First-principles data

Formula & Symmetry & System & Theory & Remark & Result \\
\hline
ordered Zr₀.₅Ti₀.₅Se₂ & P2/m & under biaxial strain of -1.5% in the (100) plane & optB88-vdW & - & density of states within about 0.2 eV of the Fermi level 0.223 states/eV per atom \\
Sr-Mg-Al compound SrMgAl₄ & P6/mmm & under uniaxial strain of +1% in the [112̄0] direction & vdW-DF-cx & - & density of states within about 0.2 eV of the Fermi level 0.495 states/eV per atom \\
Ir-Ag-In compound IrAgIn₂ & Pmmm & keeping the IrRhIn₂ lattice & BLYP & - & density of states within about 0.2 eV of the Fermi level 0.339 states/eV per atom; mean Fermi velocity 7.059 10⁵ m/s \\
zirconium disilicide & Cmcm & under biaxial strain of -2% in the (001) plane & DFT-PBEsol & - & density of states within about 0.2 eV of the Fermi level 0.202 states/eV per atom; energy relative to the unstrained cell 10.63 meV/atom; mean in-plane stress, positive in tension -5.372 GPa \\
Hf-Ti-Mo-Ni compound HfTiMoNi & P4mm & - & DFT-HSE06 & - & density of states within about 0.2 eV of the Fermi level 0.639 states/eV per atom; mean Fermi velocity 4.392 10⁵ m/s \\
Lu-Hf-Pd compound Lu₃HfPd₄ & Cm & under uniaxial strain of -0.8% in the [001] direction & vdW-DF-cx & - & density of states within about 0.2 eV of the Fermi level 0.557 states/eV per atom \\
Sr-Pb-Bi compound SrPb₂Bi & P4/mmm & under biaxial strain of -0.8% in the (110) plane & DFT (LDA) & - & density of states within about 0.2 eV of the Fermi level 0.563 states/eV per atom; mean Fermi velocity 6.191 10⁵ m/s; energy relative to the unstrained cell 1.102 meV/atom; mean in-plane stress, positive in tension -0.696 GPa \\
TiWPtAl3 & Amm2 & - & r2SCAN+SOC & - & density of states within about 0.2 eV of the Fermi level 0.351 states/eV per atom \\
tungsten(V) oxytribromide & C2/m & under uniaxial strain of +1% in the [100] direction & DFT-HSE06 & - & density of states within about 0.2 eV of the Fermi level 0.459 states/eV per atom \\
Ca-La-Au-In compound CaLaAuIn & F4̄3m & - & vdW-DF-cx & - & density of states within about 0.2 eV of the Fermi level 0.623 states/eV per atom; mean Fermi velocity 4.934 10⁵ m/s; shear modulus (Hill average) 19.99 GPa; Young's modulus (Hill average) 53.70 GPa; elastic constant C11 71.77 GPa; elastic constant C12 49.53 GPa \\
Ru3Ir & P63/mmc & - & DFT-r2SCAN & - & density of states within about 0.2 eV of the Fermi level 0.841 states/eV per atom \\
B2 ruthenium monoaluminide & Pm3̄m & uniaxial [111] strain of -4.5%, laterally clamped & DFT-HSE06 & - & density of states within about 0.2 eV of the Fermi level 0.598 states/eV per atom; mean Fermi velocity 6.944 10⁵ m/s; energy relative to the unstrained cell 40.04 meV/atom; uniaxial stress, positive in tension -22.97 GPa \\
Sc₂Y₂Se₃S & Pm & - & r2SCAN+rVV10 & - & density of states within about 0.2 eV of the Fermi level 0.225 states/eV per atom \\
strontium lithium silicide SrLiSi & P6₃/mmc & - & DFT-HSE06 & doubtful & density of states within about 0.2 eV of the Fermi level 0.505 states/eV per atom \\
Ta6CN2 & P312 & - & r2SCAN+SOC & - & density of states within about 0.2 eV of the Fermi level 0.290 states/eV per atom \\
zirconium iron nickel silicide ZrFeNiSi₂ & I4̄m2 & - & DFT (LDA) & - & density of states within about 0.2 eV of the Fermi level 0.622 states/eV per atom \\